Calculated properties

| compound | space group | theory | result |
|---|---|---|---|
| AlFe2Mo(1 1 0) | No. 225 | r²SCAN | adsorption energy E_ads of F at the r2SCAN level -1.081 eV |
| Au2BaPt3 | No. 191 | r²SCAN | elastic shear modulus 54 GPa; Young's modulus 143 GPa |
| CuGeP3Si | No. 8 | HSE06 | calculated smallest direct gap 0.42 eV; mass density 3.83 g/cm³; energy above the convex hull of competing phases 8 meV/atom |
| Pb8Te | I4/mmm | r²SCAN | magnetic moment 0.00 μ_B/atom |